InGa$_{3}$As$_{2}$Sb$_{2}$ (P3m1), substitutional Al on the Ga site (Al$_{\mathrm{Ga}}$) (site 3 of 3), 1-in-12 doping, with +1.6% equibiaxial strain parallel to (0001)
functional: HSEsol
computed E$_{gap}$ (HOMO-LUMO): 0.000 eV

MgZnO$_{2}$ (R3m), substitutional Mn on the Zn site (Mn$_{\mathrm{Zn}}$), on 1 of 7 sublattice sites
functional: HSE03
computed E$_{gap}$ (HOMO-LUMO): 2.129 eV
total magnetization of the cell: 5 μ_B
max. atomic spin moment m$_{s}$: 4.477 μ_B

zirconium titanate (Pmc2$_{1}$), substitutional P on the O site (P$_{\mathrm{O}}$) (next to 2 Zr), 12.5% P substitution
functional: DFT-PBEsol
computed E$_{gap}$ (HOMO-LUMO): 0.000 eV

BaSr$_{2}$Ti$_{3}$O$_{9}$ (P$\bar{3}$m1), substitutional Ru on the Ti site (Ru$_{\mathrm{Ti}}$) (site 2 of 2), on 1 of 6 sublattice sites
functional: r2SCAN+rVV10
computed E$_{gap}$ (HOMO-LUMO): 0.000 eV

AgCu$_{8}$N$_{3}$ (Cmmm), substitutional Pb on the Cu site (Pb$_{\mathrm{Cu}}$) (site 1 of 3), on 1 of 16 sublattice sites
functional: r2SCAN+SOC
computed E$_{gap}$ (HOMO-LUMO): 0.000 eV

w-indium mononitride
functional: PBE+D2
computed E$_{gap}$ (HOMO-LUMO): 0.000 eV

CuPt-ordered InGaSb$_{2}$
functional: revPBE+D3(BJ)
computed E$_{gap}$ (HOMO-LUMO): 0.000 eV

InGaTe2 (P-6m2), Fe substituting for Ga, 1 in 8
functional: PBE+D3(BJ)
computed E$_{gap}$ (HOMO-LUMO): 0.000 eV

HfSn2S5Se, P substituting for S (site 3 of 5) in a sheet, 20% P
functional: DFT-PBEsol
computed E$_{gap}$ (HOMO-LUMO): 0.000 eV

Cd$_{3}$HgSTe$_{3}$ (Pm), substitutional Sb on the Te site (Sb$_{\mathrm{Te}}$) (site 2 of 3), on 1 of 12 sublattice sites
functional: DFT-PBE
computed E$_{gap}$ (HOMO-LUMO): 0.000 eV

YScAlN3 (P3m1), Se substituting for N (next to 3 Sc and 3 Y), 8.33% Se
functional: DFT (LDA)
computed E$_{gap}$ (HOMO-LUMO): 0.000 eV

Sn$_{3}$Ge$_{2}$ (Cm), neutral vacancy on the Ge sublattice (V$_{\mathrm{Ge}}$) (site 2 of 4), supercell of 30 atoms
functional: DFT (LDA)
computed E$_{gap}$ (HOMO-LUMO): 0.000 eV

CdZn$_{2}$O$_{3}$ (P6$_{3}$mc), neutral vacancy on the Zn sublattice (V$_{\mathrm{Zn}}$) (site 2 of 2), supercell of 36 atoms
functional: DFT-PBEsol
remark: doubtful: the moment doesn't fit the electron count, so bands are partly filled on this k-mesh
computed E$_{gap}$ (HOMO-LUMO): 0.000 eV

MoSTe (P$\bar{3}$m1), substitutional N on the S site (N$_{\mathrm{S}}$), 1 in every 8, with -0.8% equibiaxial strain parallel to (0001) in the ordered crystal's frame
functional: PBE+D3(BJ)
computed E$_{gap}$ (HOMO-LUMO): 0.000 eV

Na3Sc3Ag6As4P2 (P321)
functional: DFT-PBE
computed E$_{gap}$ (HOMO-LUMO): 0.000 eV

scheelite-type zirconium orthogermanate, neutral vacancy on the Ge sublattice (V$_{\mathrm{Ge}}$), supercell of 24 atoms
functional: HSE06@PBE
computed E$_{gap}$ (HOMO-LUMO): 2.008 eV

CaHfO$_{2}$F$_{2}$ (R3m), neutral vacancy on the F sublattice (V$_{\mathrm{F}}$) (7-fold site), supercell of 24 atoms
functional: DFT-PBEsol
remark: doubtful
computed E$_{gap}$ (HOMO-LUMO): 0.000 eV

antifluorite dilithium sulfide, neutral H interstitial defect (H$_{\mathrm{i}}$), supercell of 48 atoms
functional: optB88-vdW
computed E$_{gap}$ (HOMO-LUMO): 0.829 eV

elemental silicon (R$\bar{3}$m), substitutional Bi (Bi$_{\mathrm{Si}}$), 1-in-32 doping, with +1% equibiaxial strain parallel to (111)
functional: GFN1-xTB (tight binding)
computed E$_{gap}$ (HOMO-LUMO): 0.000 eV

Mo$_{2}$SeTe$_{3}$ (P3m1), substitutional Bi on the Mo site (Bi$_{\mathrm{Mo}}$) (next to 6 Te), 1-in-8 doping, with -2.25% equibiaxial strain parallel to (0001)
functional: DFT (LDA)
computed E$_{gap}$ (HOMO-LUMO): 0.000 eV

ditantalum pentoxide (Cmmm), substitutional Mo on the Ta site (Mo$_{\mathrm{Ta}}$), on 1 of 8 sublattice sites
functional: PBE0@PBE
computed E$_{gap}$ (HOMO-LUMO): 2.338 eV
total magnetization of the cell: 1 μ_B
max. atomic spin moment m$_{s}$: 0.763 μ_B

HfSiC2 (P3m1), P substituting for C (site 3 of 6), 5.56% P
functional: DFT-PBEsol
computed E$_{gap}$ (HOMO-LUMO): 0.000 eV

GeSb$_{2}$Se$_{2}$Te$_{2}$ (R3m), neutral vacancy on the Te sublattice (V$_{\mathrm{Te}}$) (next to 6 Sb), supercell of 28 atoms
functional: PBE+D2
computed E$_{gap}$ (HOMO-LUMO): 0.000 eV

In$_{3}$GaTeSe$_{3}$ (P3m1), neutral vacancy on the Se sublattice (V$_{\mathrm{Se}}$) (site 3 of 3), supercell of 32 atoms
functional: PBE+D3(BJ)
computed E$_{gap}$ (HOMO-LUMO): 0.150 eV

Hg$_{4}$ZnTe$_{5}$ (Cm), neutral vacancy on the Hg sublattice (V$_{\mathrm{Hg}}$) (site 3 of 4), supercell of 30 atoms
functional: DFT (r2SCAN)
computed E$_{gap}$ (HOMO-LUMO): 0.000 eV

WMoS$_{2}$Se$_{2}$ (Pm), neutral vacancy on the Mo sublattice (V$_{\mathrm{Mo}}$) (next to 2 S and 4 Se), supercell of 24 atoms
functional: vdW-DF-cx
computed E$_{gap}$ (HOMO-LUMO): 0.000 eV

InAlO3 (R3c), Cd substituting for In, 1 in 8
functional: BLYP
computed E$_{gap}$ (HOMO-LUMO): 0.000 eV

Na3AsSe3 (P213), I substituting for Se, 1 in 12
functional: PBEsol0
computed E$_{gap}$ (HOMO-LUMO): 2.037 eV
total magnetization of the cell: 1 μ_B
max. atomic spin moment m$_{s}$: 0.334 μ_B

Ga3P2Bi (I-4m2)
functional: PBEsol+D3(BJ)
computed E$_{gap}$ (HOMO-LUMO): 0.000 eV

In2PSb (P3m1)
functional: SCAN
computed E$_{gap}$ (HOMO-LUMO): 0.000 eV

WMoTe4 (P-6m2), In substituting for Mo, 1 in 4
functional: mBJ
computed E$_{gap}$ (HOMO-LUMO): 0.000 eV

2H-moly disulfide, substitutional Fe on the Mo site (Fe$_{\mathrm{Mo}}$), on 1 of 8 sublattice sites
functional: PBE+D3(BJ)
computed E$_{gap}$ (HOMO-LUMO): 0.000 eV